Simulation summary

| Formula | Space group | System | Theory | Remark | Result |
|---|---|---|---|---|---|
| α-quartz silicon dioxide | - | gallium–hydrogen complex (Ga$_\text{Si}$–H$_\text{i}$), spin magnetic moments of 1 and 0 μB in charge states -1 and -2, respectively, metastable in charge state -1 | DFT-r2SCAN | one charge is never the lowest (negative U); the pair isn't bound at some charges; such energies were too low in their lab check | vertical absorption energy for exciting an electron from the defect at charge -2 to the conduction band 4.05 eV; vertical emission energy for radiative capture of a hole by the defect in charge state -2 2.56 eV |
| monoclinic hafnium dioxide | P2$_{1}$/c | copper replacing hafnium (Cu$_\text{Hf}$), spin magnetic moments of 1 and 2 μB in charge states 0 and -1, respectively, metastable in charge state 0 | DFT-r2SCAN | the same atoms are lower as another defect; may be a broken-symmetry spin state; the spin is unsure; the host also self-traps holes; such energies were too low in their lab check | vertical photoionization energy for hole emission from charge state 0 0.90 eV |
| beta-gallium(III) oxide | - | technetium substitutional on gallium, Ga site with 6 O ligands, mean bond length 2.00 Å, net spin moment 1 μB when the charge is +3 and 2 μB when it is +2, metastable geometry at charge +3 | DD-r2SCAN | the host also self-traps holes; such values missed their lab check | vertical photoionization energy for hole emission from charge state +3 1.66 eV |
| wurtzite gallium(III) nitride | P6$_{3}$mc | hydrogen interstitial defect (H$_\text{i}$), total magnetic moment 1 μB for q = 0 and 0 μB for q = -1 | DFT-r2SCAN | one charge is never the lowest (negative U); such energies were too low in their lab check | vertical absorption energy for exciting an electron from the defect at charge -1 to the conduction band 1.65 eV; vertical emission energy for radiative capture of a hole by the defect in charge state -1 0.72 eV |
| beta-trisilicon tetranitride | P6$_{3}$/m | phosphorus replacing silicon (P$_\text{Si}$), spin magnetic moments of 1 and 0 μB in charge states 0 and -1, respectively, metastable in charge state 0 | DFT-HSE06 | one charge is never the lowest (negative U); it has rearranged away from the named sites; such energies were too low in their lab check | vertical absorption energy for exciting an electron from the defect at charge -1 to the conduction band 4.80 eV; vertical emission energy for radiative capture of a hole by the defect in charge state -1 0.96 eV |
| indium gallium zinc oxide | P2/m | tungsten replacing indium (W$_\text{In}$), ordered-cation cell, In site, coordination number 6 (O), d$_{avg}$ = 2.19 Å, M = 0 μB (q = +3), M = 1 μB (q = +2) | DFT-HSE06 | such energies were too low in their lab check | vertical absorption energy for exciting an electron from the defect at charge +2 to the conduction band 2.04 eV; vertical emission energy for radiative capture of a hole by the defect in charge state +2 0.98 eV |
| monoclinic zirconium oxide | - | sulfur replacing oxygen (S$_\text{O}$), O site type: 3 × Zr at mean 2.09 Å, spin polarization 0 μB at q = 0 and 1 μB at q = -1 | DFT-HSE06 | such energies were too low in their lab check | vertical absorption energy for exciting an electron from the defect at charge -1 to the conduction band 0.99 eV |
| diamond cubic Si | Fd-3m | Ga on Si's site next to interstitial C, net spin 1 μB at charge 0 and 0 μB at charge -1, in a metastable form at charge -1 | DFT-HSE06 | such energies were too low in their lab check | vertical absorption energy for exciting an electron from the defect at charge -1 to the conduction band 0.18 eV; vertical emission energy for radiative capture of a hole by the defect in charge state -1 0.96 eV; vertical photoionization energy for hole emission from charge state 0 1.12 eV |
| ordered Hf$_{0.5}$Zr$_{0.5}$O$_{2}$ | Pc | magnesium replacing hafnium (Mg$_\text{Hf}$), total magnetic moment 1 μB for q = -1 and 0 μB for q = -2 | DD-r2SCAN | one charge is never the lowest (negative U); the host also self-traps holes; such values missed their lab check | vertical photoionization energy for hole emission from charge state -1 3.01 eV |
| 4H-SiC | P63mc | Mg on Si's site next to a vacancy of C, on the hexagonal site of C and the quasi-cubic site of Si, net spin 1 μB at charge -1 and 0 μB at charge -2, in a metastable form at charge -1 | HISS | such values missed their lab check | vertical absorption energy for exciting an electron from the defect at charge -2 to the conduction band 0.95 eV; vertical emission energy for radiative capture of a hole by the defect in charge state -2 2.73 eV |
| alpha-Al2O3 | R-3c | interstitial H, net spin 0 μB at charge +1 and 1 μB at charge 0 | DFT-HSE06 | one charge is never the lowest (negative U); such energies were too low in their lab check | vertical absorption energy for exciting an electron from the defect at charge 0 to the conduction band 6.25 eV; vertical emission energy for radiative capture of a hole by the defect in charge state 0 1.86 eV |